DFT results

With rev-vdW-DF2, we obtain for the reaction Ti(CH3CH(CH3)O)4* → Ti(CH3CH(CH3)O)3* + CH3CH(CH3)O* on Si-terminated C54-TiSi2(111) precovered with 7.7 Cl per nm² (1.82 nm² cell) (remark: the surface itself rearranges; the layer rearranges into a higher form than its reference, and a lower one may exist; may include a further rebuilding of the surface) a Ti–O distance in the transition state, breaking bond of 2.58 Å, a magnitude of the imaginary vibrational wavenumber at the saddle point, slab kept rigid of 58 cm⁻¹, a net QTAIM charge on the adsorbate in the transition state of -0.51 e and a ZPE correction to the forward barrier of 0.09 eV.